Crystal, Space group, Case, Functional, Remark, Result
CaSnO3, R-3, "Pt substituting for Ca, 1 in 6", optB86b-vdW, -, net spin moment of the cell 2 μB; largest spin moment on one atom 1.302 μB
CaAlF6, Fm-3m, "(001) surface, 12.1 Å film", WC, doubtful, work function 9.2 eV
CoAl₂F₉, "P3̄m1, trigonal", "Va_Al× defect, 36-atom simulation cell", MVS, -, density of states within about 0.4 eV of the Fermi level 0.317 states/eV per atom; spin polarisation near the Fermi level -89.56 %; net spin moment of the cell 15 μB; largest spin moment on one atom 3.510 μB
Ga₂Al₃, "R3̄m, rhombohedral", "(101̄1) face, thickness t = 7.5 Å", HSE06, -, calculated band gap 0.0 eV
IrWO₅, "Amm2, orthorhombic", "Cl_O defect (next to 2 Ir and 1 W), 1 out of 20", r2SCAN-L, doubtful: it includes the strain energy of another functional's geometry, substitution energy 2.1 eV
HfCl₂, "Cm, monoclinic", -, rVV10, doubtful, volume 21 Å³/atom
Ga₅AlP₄As₂, "Cm, monoclinic", "(010) face, thickness t = 5.8 Å", LDA, doubtful: it includes the strain energy of another functional's geometry, surface energy 0.9 J/m2
NiCu, P63/mmc, "(10-10) surface, 4.3 Å film", r2SCAN, -, surface energy 1.9 J/m2
GdTaO4, P2/c, "Mo substituting for Ta, 12.5% Mo", OFR2, -, net spin moment of the cell 57 μB; largest spin moment on one atom 6.654 μB
La₆AlTe₂, "P6̄2m, hexagonal", "(101̄0) face, thickness t = 22.4 Å", PBEsol, -, density of states within about 0.2 eV of the Fermi level 1.321 states/eV per atom
Mg₈Ag₂In, "Imm2, orthorhombic", "Ga_In defect, 1 out of 4", HSE06, -, substitution energy -0.2 eV
AgCu3, C2/m, -, r2SCAN, -, lattice constant a 8.703 Å; lattice constant b 2.673 Å; lattice constant c 4.569 Å; β of the conventional cell 101.4 °
KCd₂Zn₂As₃, "R3̄m, rhombohedral", "P_As defect (4-fold site), 1 out of 12", MACE-MPA-0 (machine-learned potential), -, substitution energy 0.0 eV
Ti₂Ni, "I4/mcm, tetragonal", "(100) face, thickness t = 11.9 Å", LDA, doubtful: it includes the strain energy of another functional's geometry, surface energy 2.4 J/m2
LiCeCu₂P₂, -, "thin film exposing the (112̄0) face, about 8 Å thick, with lutetium in place of the outermost cerium", PBEsol, -, spin polarisation near the Fermi level 74.31 %; largest spin moment on one atom 0.653 μB
SrCa₅O₆, "C2/m, monoclinic", "(010) face, thickness t = 5.1 Å", r2SCAN, -, ionization potential 3.4 eV